Q: What does DFT (r2SCAN) give for Cs4KCuO2Te (P4/mmm)?
A: The shear modulus (Hill average) is 7.36 GPa, the Young's modulus (Hill average) is 19.68 GPa, the elastic constant C11 is 35.63 GPa, the elastic constant C12 is 8.46 GPa and the elastic constant C13 is 13.64 GPa.

Q: What does OFR2 give for Au2CuSn (Fm-3m) (P = 4 GPa)?
A: The volume is 16.9 Å³/atom.

Q: What does DFT (LDA) give for Co2HfZr2S8 (C2/m) (on the lattice of Mn2HfZr2S8)?
A: The magnetic moment is 0.10 μB/atom.

Task: estimate the DFT (LDA) result for CoPtNi2 (P4/mmm).
Answer: density of states within about 0.2 eV of the Fermi level 1.476 states/eV per atom, spin polarisation near the Fermi level -65.31 %, largest spin moment on one atom 1.688 μB, magnetocrystalline anisotropy (positive for an easy axis) -0.445 meV/atom, magnetocrystalline anisotropy per volume (positive for an easy axis) -6.099 MJ/m³ and orbital moment of the most magnetic element 0.082 μB